## protonolysis reaction Ta(OH)<sub>2</sub>Cl<sub>3</sub>(g) + H<sub>2</sub>O(g) → Ta(OH)<sub>3</sub>Cl<sub>2</sub>(g) + HCl(g)
transition-state theory with Eckart tunneling on r2SCAN-D4//ωB97X-D3(BJ) results
remark: the same calculation in ωB97M-V missed its lab check on rates
log10 k at 100 °C (high-pressure limit, k in cm³ molecule⁻¹ s⁻¹): -12.8
log10 k at 200 °C (high-pressure limit, k in cm³ molecule⁻¹ s⁻¹): -12.9
log10 k at 300 °C (high-pressure limit, k in cm³ molecule⁻¹ s⁻¹): -13.0
log10 k at 400 °C (high-pressure limit, k in cm³ molecule⁻¹ s⁻¹): -13.0

## the reaction (CH3)2NNH2* → CH3N(CH2)NH2* + H* on Mo(110) precovered with 3.6 PF3 per nm², 1.12 nm² cell
harmonic transition-state theory on RPBE//rev-vdW-DF2 results
remark: any barrier to entering the layer is left out; may be too fast, as any rise to the separated fragments isn't counted
log10 of the reactive sticking probability at 300 °C, assuming no blocking by the layer: -5.5

## hexagonal 4H-SiC(0001) with one OH per top-layer Si, ordered monolayer of the aminosilane C15H33NSi (O-H* + R-SiMe2(NMe2) → O-SiMe2R* + HNMe2, R = undec-10-enyl), packing density 2.44 molecules/nm², 1 per supercell
BEEF-vdW on rev-vdW-DF2 geometries results
remark: not checked against measurements; on the hexagonally stacked one of this polytype's two terraces
monolayer formation energy per molecule from the uncoated substrate and the vapor (negative values favorable): -0.41 eV

## Ge(001)-(2×1), bare except at the reaction site, reaction NH2* → NH* + H* (decomposition of an adsorbed fragment; the group's H moves to a surface Ge atom that is two bonds from its site, and its N atom bonds to a surface Ge atom that is bonded to its site) at neighbouring atoms of two dimers in one row (Ge-NH2 and Ge-H), surface cell area 2.56 nm²
r2SCAN+rVV10 results
remark: not checked against measurements; a state with two lone dangling bonds may have a lower, spin-polarized form; its electronic state is in doubt
reaction energy ΔE: 0.82 eV

## CH<sub>3</sub>C(CH)O* → CH<sub>2</sub>C(CH)O* + H* step on a η2-CuAl(001) slab with Al/Cu termination, Miller indices referred to axes b < c < a
harmonic transition-state theory on rev-vdW-DF2 results
remark: this method missed its lab check on barriers
log10 k<sub>f</sub>(200 °C) in s⁻¹: -0.7
log10 k<sub>f</sub>(300 °C) in s⁻¹: 1.5
log10 k<sub>f</sub>(400 °C) in s⁻¹: 3.1
log10 of the reverse rate coefficient in s⁻¹ per surface site at 300 °C, for unit coverages of the reacting species: 4.3

## V_O near the SiO<sub>2</sub>/Si<sub>0.75</sub>Ge<sub>0.25</sub>(001) interface, Si<sub>0.75</sub>Ge<sub>0.25</sub> strained to Si, 5.7 Å into the amorphous SiO2 from interface 1, total charge 0, reaction: Si-Si + HCl → Si-Cl + H-Si
DFT (r2SCAN) results
remark: one path at one site in one model; an end point may not be fully relaxed; may include a change elsewhere in the stack; more than one step, with one saddle converged; the reactants have a lower arrangement; only H's modes are counted; not checked against measurements
ZPE correction to the forward barrier (H): -0.073 eV
ZPE(TS) − ZPE(initial state), D isotope: -0.052 eV
change in reverse barrier height due to zero-point energy, H case: -0.105 eV
zero-point correction to the reverse barrier with deuterium: -0.074 eV
reaction ZPE change, products minus reactants, with ¹H: 0.032 eV
ZPE correction to ΔE<sub>rxn</sub> with D in place of H: 0.023 eV

## Cu(C<sub>3</sub>H<sub>4</sub>N<sub>2</sub>)<sub>2</sub>(OH)(H<sub>2</sub>O)<sub>2</sub>⁺ (aq), square pyramidal, doublet, ligand bound by 2 ring N, protonated at ring N ×2; ligand, in any protonation state: imidazole
ωB97M-V/SMD//B3LYP-D4 with no outer waters results
lowest Wiberg bond order from Cu to the ligand's ring N: 0.22
highest Wiberg bond order from Cu to the ligand's ring N: 0.24
bond order between copper and coordinated OH⁻ from Wiberg analysis: 0.32
lowest Cu–OH2 Wiberg bond index: 0.05
largest Wiberg index between copper and any aqua ligand: 0.13

## dissociation of adsorbed SiH<sub>2</sub>Cl<sub>2</sub> into SiH<sub>2</sub>Cl* and Cl* on Si-terminated TaSi<sub>2</sub>(10-12) bearing 7.9 CH<sub>3</sub>O per nm², 1.53 nm² surface supercell
r2SCAN+rVV10//rev-vdW-DF2 results
remark: the same calculation in rev-vdW-DF2 missed its lab check on clean surfaces' barriers; the layer has a lower arrangement that the search missed; the saddle has no imaginary mode on a rigid slab; the surface itself rearranges; counts from the reactant's rearranged layer; the top may be too high, as its layer is in a higher form than the reactant's; the search may have missed a lower arrangement of the layer; may include a further rebuilding of the surface; a lower path, on which other bonds change too, may exist; the barrier may be too low, as DFT didn't follow the whole path
TS energy vs. gas-phase reactant: 0.57 eV

## Ni replacing Cu at the (211) twin in θ-phase CuAl<sub>2</sub>, solute coverage of 2.71 nm⁻²
LAK + Landauer transport results
remark: the same calculation in r2SCAN missed its lab check on pure metals' clean boundaries; may include another fault beside the boundary; may not be converged
increase in resistance-area product over the clean boundary: 0.027 fΩ m²
resistance–area product (RA): 0.975 fΩ m²
mean probability of electron backscattering at the interface: 47.6 %
areal Landauer conductance: 0.4884 ×10¹⁵ S/m²

## gas-phase oxidative addition Ir(EtCp)(CO) + CH3OH → IrH(CH3O)(EtCp)(CO)
ωB97X-D3(BJ) results
atomic charge of Ir in the first reactant from Hirshfeld population analysis: 0.02 e
reacting O-H bond distance in reactant 2: 0.96 Å
Mayer bond order (MBO) of the reactive O–H bond in the second reactant: 0.98
O Hirshfeld charge (reactant 2): -0.26 e

## rutile SnO<sub>2</sub>, Ag<sub>Sn</sub>, charge 0, spin 1/2, about C2h symmetry, nucleus: Sn with 6 O at 2.06 to 2.07 Å, 5.73 Å from the atom with the most spin, mean of 4 alike
r2SCAN on HSE06 geometries results
spin density integrated over the atom's Voronoi cell: 0.000 electrons

## first transition state in the aqueous cleavage of the Sn-O bond of Sn(OH)3-OZn(OH)(H2O)2 (a cluster model of an oxide of In, Ga, Zn or Sn, such as IGZO or ITO) by HF2⁻, 3 further explicit waters, etchant at 1 mol/L, a path on which the metal first binds the new group; at this point: Sn-F forms
ωB97M-V/SMD//B3LYP-D4 results
WBI(Sn–O_leaving): 0.51

## the gas-phase dissociative electron attachment e⁻ + Zr(vinyl)4 → Zr(vinyl)3 + C2H3⁻
CCSD(T)//ωB97X-D3(BJ) results
remark: not checked against measurements
thermochemical threshold at 0 K: 2.60 eV

## Si+Ce co-substituted Hf<sub>0.5</sub>Zr<sub>0.5</sub>O<sub>2</sub> with the tetragonal P42/nmc structure (cation-site fractions: 3.12% Si, 3.12% Ce), zero external stress, random alloy modelled by one Hf<sub>15</sub>Zr<sub>15</sub>SiCeO<sub>64</sub> SQS
DFT-LDA results
remark: not checked against measurements; the tetragonal cell is distorted, and is tetragonal only on average
average high-frequency dielectric constant ε<sub>∞</sub>: 5.38

## amorphous In-Zn mixed oxide with a molar In-to-Zn ratio of 2:1, O atom (bonded to 3 In and 1 Zn; 3.75 Å from the defect) at interstitial H (charge -1; as a hydroxyl; nearest metals In at 2.4 Å, In at 2.7 Å, In at 2.7 Å, In at 2.8 Å and Zn at 2.8 Å)
HSE06 on r2SCAN geometries results
remark: such values missed their lab check; a learned potential made the glass; the structure isn't a minimum in HSE06; it may ionize in a larger cell; metals trap two of the electrons, and in HSE06 such forms are almost never as stable as charge +1
¹⁷O C_Q: 1.68 MHz

## polar orthorhombic (Pca21) ZrO2 with Ti on 12.5% of the cation sites, clamped to the polar phase's (001) plane at 0% biaxial strain, in its own lowest orientation, one quasi-random Zr28Ti4O64 cell
r2SCAN+rVV10 results
average Bader charge of Ti: 2.36 e
average Bader charge of Zr: 2.69 e
average Bader charge of O: -1.32 e